InAlP2 (P-4m2) with Mg on 3.12% of the In sites (3.4×10²⁰ cm⁻³), ordered alloy, periodic array of neutral dopants, at the undoped r2SCAN lattice, no spin-orbit coupling by r²SCAN (remark: not checked against measurements) → hole Fermi energy measured down from the top of the valence band 0.140 eV, E<sub>C</sub> − E<sub>F</sub> 2.062 eV
fifth transition state in the aqueous cleavage of the Si-O bond of Si(NH2)2(OH)-OSiH3 (a cluster model of silicon oxynitride) by H3PO4 with H3O⁺, 3 further explicit waters, etchant at 1 mol/L, its parts already together, associative path; at this point: Si-O forms by B3LYP-D4/C-PCM → r(Si–O_leaving) 1.665 Å, modulus of the imaginary frequency ω<sub>i</sub> 89 cm-1, incipient Si–O bond length 2.769 Å, angle between the forming bond and the leaving-group bond 172 deg